First-principles data

| Formula | Space group | System | Method | Remark | Result | observed |
|---|---|---|---|---|---|---|
| tetragonal CoAgCu₄(110) slab | P4mm, no. 99 | thickness t = 3.7 Å | r2SCAN+rVV10 | - | net magnetic moment μ 0.3 Bohr magnetons per atom | - |
| monoclinic CoTeI | C2/m, no. 12 | isolated sheet, 3L | rVV10 | - | ionization energy 4.9 eV | - |
| monoclinic Bi₂OS₂ | C2/m, no. 12 | - | rVV10 | - | formation energy -0.8 eV atom⁻¹ | - |
| Pt2Co5Cu | Cmmm | - | HSE06 | doubtful: it relaxed to a cell whose proportions differ from the given one's by over 8% | formation energy -0.3 eV atom⁻¹ | - |
| NbWTi2O8 | Pmmm | Hf substituting for Ti (site 1 of 2), 1 in 6 | PBEsol+DMFT | - | maximum long-time d-shell magnetic moment in the paramagnetic phase 0.078 μ_B; maximum short-time (τ = 0) d-shell moment 1.383 μ_B | - |
| hexagonal Ti₂Cu₃Si | P6₃/mmc, no. 194 | - | HSEsol | - | mean density of states in a window of roughly ±0.4 eV centred on EF 0.361 states/eV per atom; spin polarization near the Fermi level 4.35 %; highest spin moment of any atom 1.174 μ_B | - |
| Y4RuNi3 | P4/mmm | neutral Y vacancy (next to 4 Ni and 4 Ru), 32-atom cell | N12 | - | mean density of states in a window of roughly ±0.4 eV centred on EF 0.677 states/eV per atom | - |
| rhombohedral CuRhF₆ | R-3, no. 148 | neutral Rh antisite on the Cu site, 32-atom simulation cell | M06-SX | - | calculated maximum gap around the Fermi energy 2.588 eV; calculated highest occupied to lowest unoccupied eigenvalue gap 1.420 eV; total magnetic moment per cell 6 μ_B; highest spin moment of any atom 1.184 μ_B | - |
| L12 Pd₃Sn | Pm-3m, no. 221 | Cr on the Sn site, 1 out of 8 | PET-OMat-S+D3(BJ) (machine-learned potential) | - | substitution energy 2.3 eV | - |
| tetragonal Li₂CdSiS₄ | I-4, no. 82 | - | HSE06 | - | a-axis lattice constant 5.617 Å; unit cell dimension c 10.58 Å; crystallographic density Dx 2.812 g cm⁻³; ⟨dNN⟩ 2.264 Å; shortest nearest-neighbor distance 2.132 Å | Li2CdSiS4 (orthorhombic, Pmn21): density 2.88 g/cm³ (X-ray density) |
| LiVSe2 | R3m | (11-20) surface, 13.4 Å film | PBEsol | - | calculated smallest direct gap 0.436 eV | - |
| monoclinic AuCu₄Ag₂In₂ | C2/m, no. 12 | - | GAM | - | average volume per atom 17 Å³ per atom | - |
| hexagonal BaTaSe₃(10-10) slab | P6₃/mmc, no. 194 | thickness t = 12.3 Å | PBEsol | - | surface energy γ 0.2 J/m2 | - |
| trigonal InSn₂Te₃(11-20) slab | P-3m1, no. 164 | thickness t = 4.4 Å | r2SCAN+SOC | - | work function Φ 4.1 eV | - |
| tetragonal YAlN₂ | P-4m2, no. 115 | Ge on the Al site, 1 out of 8 | r2SCAN+SOC | doubtful: it includes the strain energy of another functional's geometry | substitution energy 3.5 eV | - |
| Zr2HfNbSi4Bi4 | I4mm | - | PBEsol+DMFT | - | maximum long-time d-shell magnetic moment in the paramagnetic phase 0.054 μ_B; maximum short-time (τ = 0) d-shell moment 1.748 μ_B; quasiparticle mass enhancement factor m*/mb 1.023 | - |